Calculated properties

monoclinic InFeKF6 (C2/c, No. 15) by hybrid DFT (HSE06) => computed bandgap energy 2.8 eV
Ag2PdPt3S8 (P2/m) by hybrid DFT (HSE06) => computed bandgap energy 0.8 eV
cubic InLi4F7 (F-43m, No. 216) by hybrid DFT (HSE06) => computed bandgap energy 8.1 eV
K2ZnSiSe4 (Fddd) by hybrid DFT (HSE06) => computed bandgap energy 3.6 eV
trigonal Pu2CdBa3O9 (P-3m1, No. 164) by hybrid DFT (HSE06) => computed bandgap energy 3.0 eV
tetragonal Li2KI3 (P-4m2, No. 115) by hybrid DFT (HSE06) => computed bandgap energy 4.9 eV
trigonal V5S6 (P-31c, No. 163) by hybrid DFT (HSE06) => computed bandgap energy 0.4 eV
orthorhombic ZnCa2SrSe4 (Cmcm, No. 63) by r2SCAN+rVV10 => computed bandgap energy 2.2 eV
cubic CoEuLaH6 (F-43m, No. 216) by hybrid DFT (HSE06) => computed bandgap energy 0.0 eV
orthorhombic GdEu3O4Cl4 (Pmm2, No. 25) by hybrid DFT (HSE06) => computed bandgap energy 2.6 eV
monoclinic Cs2B2S3O13 (P21/c, No. 14) by hybrid DFT (HSE06) => computed bandgap energy 7.9 eV
orthorhombic bismuth(III) oxide (Pbcn, No. 60) by hybrid DFT (HSE06) => computed bandgap energy 3.4 eV [expt.: Bi2O3 (α, P21/c): band gap = 2.84 eV (powder)]
orthorhombic PdIrLa2Ge4 (Amm2, No. 38) by DFT (r2SCAN) => computed bandgap energy 0.0 eV
monoclinic SnK2S2 (P21/c, No. 14) by r2SCAN+rVV10 => computed bandgap energy 1.5 eV
C9H4CoN2O4 (P21/c) by r2SCAN+rVV10 => computed bandgap energy 1.8 eV
zinc-blende BeSe (F-43m) by GW (G0W0 from r2SCAN) => computed bandgap energy 4.3 eV [expt.: band gap = 4.3 eV (adamantine, 300 K)]